{"formula": "the gas-phase dissociative ionization e⁻ + Y(SH)3 → Y(SH)2 + SH⁺ + 2 e⁻", "xc": "r2SCAN-D4//ωB97X-D3(BJ)", "remark": "not checked against measurements", "thermochemical reaction threshold ΔE(0 K) [eV]": 14.47}
{"formula": "Si2N2O", "sg": "Cmc21", "case": "N vacancy (VN), charge -2, spin 1/2, about C1 symmetry, nucleus: O with 2 Si at 1.61 to 1.68 Å, 3.44 Å from the atom with the most spin", "xc": "DD-PBE0 on HSE06 geometries", "¹⁷O Fermi contact term [MHz]": -9.58, "¹⁷O anisotropic hfi parameter (A∥ − a)/2 [MHz]": -2.79, "¹⁷O quadrupole coupling constant [MHz]": -4.54, "site spin magnetisation (Voronoi-cell integration) [electrons]": 0.018}
{"formula": "an isolated pair of neutral Si and Br atoms", "case": "lowest electronic state found, spin-unrestricted", "xc": "scalar-relativistic r2SCAN", "expectation value of the total spin-squared operator S² at r = 0.2 Å": 0.75, "expectation value of the total spin-squared operator S² at r = 0.25 Å": 8.75, "expectation value of the total spin-squared operator S² at r = 0.3 Å": 8.75, "expectation value of the total spin-squared operator S² at r = 0.35 Å": 3.76, "expectation value of the total spin-squared operator S² at r = 0.4 Å": 3.76, "expectation value of the total spin-squared operator S² at r = 0.45 Å": 3.76}
{"formula": "amorphous Ga-Zn oxide (Ga:Zn = 2:1)", "case": "Ga atom (neighbours O at 1.79, 1.89, 1.89 and 1.89 Å; nearest metal Ga at 2.84 Å; 4.25 Å from the defect) at an O vacancy (charge +1; the missing O was bonded to 3 Ga; nearest metals Ga at 1.8 Å, Ga at 1.9 Å, Ga at 2.7 Å, Ga at 3.4 Å and Zn at 3.4 Å)", "xc": "LAK on r2SCAN geometries", "remark": "not checked against measurements; a learned potential made the glass; the isotropic part lacks core polarization; this form is never the stable one in HSE06", "⁶⁹Ga Fermi-contact hyperfine constant [MHz]": 86.0, "⁶⁹Ga principal hyperfine coupling (smallest in magnitude) [MHz]": 83.0, "principal ⁶⁹Ga HFCC (middle in magnitude) [MHz]": 84.0, "largest-magnitude ⁶⁹Ga A-tensor principal component [MHz]": 92.0}